First-principles data

With SOGGA, we obtain for body-centered tetragonal zinc oxide (remark: doubtful) an average electronic part of the relative permittivity of 5.589 and a static refractive index n(0) averaged over directions of 2.364. Experiment gives ZnO (P63mc) an electronic permittivity of 3.73. Experiment gives ZnO (wurtzite, P63mc) a refractive index of 2.029 (300 K, one of two principal indices). Calculations on potassium hexafluorotantalate (KTaF6) (space group Fm-3m) with DFT (PBEsol) yield an average electronic part of the relative permittivity of 1.731, a static refractive index n(0) averaged over directions of 1.316 and an optical birefringence (extraordinary minus ordinary) of 0.000.